DFT results

| Formula | Symmetry | Case | Method | Remark | Result |
|---|---|---|---|---|---|
| Ta3WC3 | R3m | - | r2SCAN | - | formation energy -0.46 eV/atom |
| Te2As2S | #2 | two-dimensional (2D) nanosheet, 1-layer slab | HSE06+D3(BJ) | - | ionization energy 5.45 eV |
| barium nickel oxide (Ba2NiO4) | #139 | substitutional potassium impurity at the barium site (K_Ba), 25% K substitution | r2SCAN | - | density of states within about 0.4 eV of the Fermi level 0.728 states/eV per atom; spin polarisation near the Fermi level -56.73 %; net spin moment of the cell 2.718 μB; largest spin moment on one atom 0.781 μB |
| Sc-Zr-Bi compound ScZrBi | - | (001) thin film, thickness: approx. 8 Å, indexing: ordered cell, substitution: Lu for outermost Sc | r2SCAN | - | calculated band gap 0.00 eV |
| scandium antimonide (Sc2Sb) | #129 | - | PET-OMat-S (machine-learned potential) | - | formation energy -0.77 eV/atom |
| cesium rhodium oxide (Cs4RhO4) | #87 | (100) facet, t_film = 12.9 Å | PBEsol | not the ground state; doubtful: two programs disagree under PBEsol | net magnetic moment 0.33 μB/atom |
| calcium nickel nitride (CaNiN) | #131 | substitutional cobalt impurity at the nickel site (Co_Ni), on 1 of 8 sublattice sites | r2SCAN | doubtful | net spin moment of the cell 0.915 μB |
| Y3PtAl3Si2 | P-62m | (10-10) surface, 5.9 Å film | PBEsol | - | mean distance to the nearest neighbour 2.708 Å; distance between the film's outermost nuclei 4.892 Å; shortest distance between two atoms 2.611 Å |